{"formula": "GaTaO4 (gallium tantalate)", "sg": "Cmmm", "case": "+2% uniaxial deformation along [010]", "xc": "SevenNet-l3i5 (machine-learned potential)", "elastic strain energy [meV per atom]": 2.360, "uniaxial normal stress (compression negative) [GPa]": 3.255}
{"formula": "K3F2Br", "sg": "Immm", "case": "uniaxial ε_[100] = +4.5%, ε⊥ = 0", "xc": "SG4", "elastic strain energy [meV per atom]": 3.148, "uniaxial normal stress (compression negative) [GPa]": 1.036}